Computed values

HSE predicts that interstitial H near the interface of amorphous ZrO2 on amorphous SiO2 (1.3 Å into the amorphous SiO2 from interface 1, bonded to 1 O at charge +1, bonded to 1 Si at charge -1) (remark: one site in one model; the H stays a proton, with its electrons on the stack's own atoms; its depth differs with its charge; this method missed its lab check) has an effective electron correlation energy, U_eff, of the defect in charge state 0 of -2.97 eV.